Computed values

formula	space group	case	functional	remark	result
H-elimination step cyclo[C(CHCH₂)CCHCHCH]* → cyclo[C(CHCH₂)CCCHCH]* + H* on an Ru(101̄5) slab	-	-	harmonic transition-state theory on RPBE//rev-vdW-DF2	-	log10 of the forward rate constant in s⁻¹ at 200 °C 8.4; log10 of the forward rate constant in s⁻¹ at 300 °C 9.2; log10 of the forward rate constant in s⁻¹ at 400 °C 9.9; log10 of the reverse reaction rate per site in s⁻¹ at unit coverages and 300 °C 6.3
CsCl-type LuPd	Pm3̄m	(111) top surface, current along [10-1], single crystal with fully diffuse surfaces	r²SCAN + a Boltzmann size-effect model	not checked against measurements; its bulk resistivity comes from a calculation that missed its lab check	295 K resistivity of a 5 nm-thick film 17.8 micro-ohm cm; 295 K resistivity of a 10 nm-thick film 12.7 micro-ohm cm; 295 K resistivity of a 20 nm-thick film 10.1 micro-ohm cm
hcp Co	P6₃/mmc	Cr(Co) center	RPBE	-	m_loc (solute) -2.3 μ_B; change in total magnetic moment due to the defect -5.9 μ_B
amorphous InGaZnO4 of low density (4.75 g/cm³)	-	O atom (bonded to 1 In and 2 Ga; 3.95 Å from the defect) at interstitial H (charge +1; as a hydroxyl; nearest metals In at 2.8 Å, In at 2.8 Å, Ga at 2.8 Å, In at 2.9 Å and Ga at 2.9 Å)	r2SCAN	not checked against measurements; a learned potential made the glass; without the cell's charged background, about 0.2 eV higher per unit of positive charge; with the core hole its sign may differ	initial-state O 1s core-level binding energy shift relative to the O average in the defect-free film -0.04 eV; initial-state O 1s core-level shift (CLS) from the same atom's binding energy in the pristine structure 0.07 eV
gaseous Zr(NMe2)3(OCH2CF3)	-	-	PBE0-D3(BJ)	-	molecular dipole 1.94 D; highest occupied molecular orbital (HOMO) energy -6.11 eV; calculated HOMO-LUMO energy gap 5.77 eV; ZPE correction to the electronic energy 763.4 kJ mol⁻¹; S° at T = 298 K 666 J/(mol K); wavenumber of the strongest IR-active mode in the harmonic approximation 2969 1/cm
SiCl2 adsorbed on bare W(110)	-	coverage 0.88 per nm², reacted: split into SiCl (on W) and Cl (on W), 1 Si-Cl bond opened	r²SCAN+rVV10	this method missed its lab check; other products may be lower	energy of reactive adsorption from the gas phase, negative for exothermic adsorption -4.93 eV
perovskite compound CaSnO₃	-	stress-free, space group Pnma, pseudocubic axes a ≤ b ≤ c, single domain at 0 K and fixed strain	r²SCAN+rVV10 with its own Born charges and ε∞	-	static dielectric constant ε0 in the a direction 20.3; total (electronic + ionic) dielectric constant along b 13.3; static relative permittivity along the c axis 13.3
the product complex of the gas-phase silylation WOF4 + Si2H6 → WO(SiH3)F3 + SiH3F	-	singlet	ωB97X-D3(BJ)	-	silicon–fluorine distance for the bond that the reaction forms 1.64 angstrom; Mayer bond order (MBO) of the Si–F bond created during the reaction 0.88
the gas-phase reaction Zr(hmds)(OMe)3 → Zr(OMe)3 + hmds	-	hmds: bis(trimethylsilyl)amido	ωB97M(2)//PBE0-D3(BJ)	not checked against measurements	BDE at 298 K 452.1 kJ mol⁻¹
ordinary Al–O bond in the vicinity of the interface of amorphous Al₂O₃ on amorphous In₃GaZn₂O₈	-	0.0 Å into the amorphous Al2O3 from interface 1, total charge 0, reaction: among the atoms of Al-O + H2, a step that breaks In-O, In-O, Zn-O, O-Al, O-Al, Al-O and H-H and forms Ga-H, Ga-O, In-H, Zn-O, Zn-O, O-Al, O-H and Al-O	RPBE	one path at one site in one model; may include a change elsewhere in the stack; not checked against measurements	initial-state energy relative to the isolated neutral site and gas-phase H₂ 1.13 eV; final-state energy relative to the isolated neutral site and gas-phase H₂ 1.30 eV
clean molybdenum (110) surface	-	reaction MoO2Cl2 → MoOCl2* + O* at a full inhibitor layer of acetylacetone (enol) (bound by Hacac → C5H7O2* + ½ H2; 3.3 per nm²), 1.54 nm² cell	rev-vdW-DF2//r²SCAN+rVV10	not checked against measurements; the inhibitors move aside, over an unknown barrier	energy of the adsorbed products relative to the separated reactants -1.66 eV
the gas-phase reaction Ge(NH2)4 → Ge(NH2)3 + NH2	-	-	a collision-limit estimate on ωB97M-V//PBE0-D3(BJ)	not checked against measurements	upper-bound log10 k(p→∞) at 200 °C, with k in s⁻¹ -21.2; upper-bound log10 k(p→∞) at 300 °C, with k in s⁻¹ -14.1; upper-bound log10 k(p→∞) at 400 °C, with k in s⁻¹ -9.2
clean copper (111) surface	-	Hf(NO3)4 adsorbed on a full inhibitor layer of acetylacetone (enol) (bound by Hacac → C5H7O2* + ½ H2; 2.7 per nm²), 1.48 nm² cell, gas at 10 Pa	transition-state theory on r²SCAN+rVV10	not checked against measurements; the inhibitors move aside, over an unknown barrier; with estimated vibrations	base-10 logarithm of the equilibrium fractional coverage of the intact adsorbate at 250 °C, without reactions 0.0
SiMe3(NMe2) adsorbed on fluorinated monoclinic HfO2(-111), with 18.3 F per nm²	-	coverage 0.76 per nm², intact	r²SCAN+rVV10	the surface is metastable, as it has a lower form; a bond of the surface opens	E_def,surf 1.78 eV; E_def(adsorbate) 0.32 eV; interaction energy of the deformed adsorbate and surface -3.19 eV; ΔEc,nl on adsorption (nonlocal dispersion term) -0.21 eV
hafnon (HfSiO₄)	-	La(Hf) center, in its lowest form at each charge	DD-r²SCAN	not checked against measurements	lowest principal elastic dipole moment at charge -1 and EF = Ev (positive sign: defect expands the lattice) 27.8 eV; second-largest principal value of the elastic dipole tensor Pij at q = -1 with the Fermi level at the valence band edge (positive sign for expansion) 27.8 eV; highest principal component of the elastic dipole tensor, P_max (charge state -1, Fermi level at the valence band maximum, positive for expansion of the host) 28.5 eV
the reaction MoO2Br* → MoO2* + Br* on Si-terminated Mo3Si(110)	-	-	RPBE//rev-vdW-DF2	this method puts whole depositions too far uphill	reaction energy with each species adsorbed separately -0.31 eV
Zn/Ta co-substituted wurtzite AlN with cation-site fractions of 4.17% Zn and 2.08% Ta	-	stress-free, one quasi-random Al45Zn2TaN48 cell, single domain	HSE06	not checked against measurements	stiffness coefficient C11 390 GPa; stiffness coefficient C12 140 GPa; stiffness coefficient C13 112 GPa; stiffness coefficient C33 360 GPa; stiffness coefficient C44 117 GPa
α-quartz SiO₂	P3₂21	Hᵢ–Hᵢ complex, charge 0, C2 symmetry, atom: one of the defect's two H, with 1 H as neighbours	r2SCAN	-	maximum eigenvalue of the atom's 3×3 on-site Hessian block (all other atoms frozen) 38.3 eV/Å²; on-site IFC (intermediate axis, other atoms fixed) 2.57 eV/Å²; self-force constant along the softest principal axis with the rest of the lattice frozen 0.86 eV/Å²; harmonic zero-point energy difference (H minus D) 67 meV
elementary step SiI₂N(C(CH₃)(NCH₃))(CH₃)* → SiI₂* + Me-amd* over Ni-terminated δ-Ni₂Si(100) in the b < a < c setting	-	Me-amd: N,N'-dimethylacetamidinate	harmonic transition-state theory on rev-vdW-DF2	this method missed its lab check on barriers; a bond is so stretched that an adsorbate may be little more than its pieces; the barrier may be too low, as DFT didn't follow the whole path	log10 of the reverse reaction rate per site in s⁻¹ at unit coverages and 300 °C 5.8
gas-phase dissociative ionization e⁻ + GeCl3(NMe2) → GeCl3 + NMe2⁺ + 2 e⁻	-	-	B2GP-PLYP-D3(BJ)//ωB97X-D3(BJ)	not checked against measurements; a ground state's spin is unsure; the ion is taken intact, though it has a lower isomer	0 K thermochemical threshold energy 11.96 eV
Cl-terminated Ge(111)	-	reaction SiH2Cl2(g) + Cl* → H* + SiHCl3(g) (exchange with a surface group; the two bonds swap partners) at a surface Ge atom, 1.25 nm² cell	HSE06-D3(BJ)//r²SCAN+rVV10 with a ωB97M-V cluster correction	not checked against measurements	activation barrier relative to the adsorbed state 2.14 eV; transition-state energy relative to the separated reactants 1.85 eV; reverse activation energy from the adsorbed products 2.53 eV; overall barrier height, largest energy difference between any state and a later, higher one, counting desorption 2.14 eV
AlH2Cp adsorbed on Al-terminated Al3Ta(110)	-	-	RPBE//rev-vdW-DF2	the same calculation in rev-vdW-DF2 missed its lab check	formation energy (against AlH2Cp(g)) -1.56 eV; formation energy referenced to solid Al and gas-phase CH₄ and H₂ 5.60 eV
C₂H₅* → CH₃* + CH₂* on the Si-terminated C49-TiSi₂(021) surface (a < c < b)	-	-	r²SCAN+rVV10//rev-vdW-DF2	the same calculation in rev-vdW-DF2 missed its lab check	activation energy (Ea) relative to the adsorbed reactant state 2.22 eV
free pair of neutral cobalt and hafnium atoms	-	lowest electronic state found, relative to the separate atoms	scalar-relativistic CCSD(T)	not checked against measurements	energy relative to the separated atoms at R = 0.3 Å 10609.6 eV; energy relative to the separated atoms at R = 0.35 Å 7019.4 eV; energy relative to the separated atoms at R = 0.4 Å 4727.5 eV; energy relative to the separated atoms at R = 0.8 Å 372.1 eV; energy relative to the separated atoms at R = 0.9 Å 210.3 eV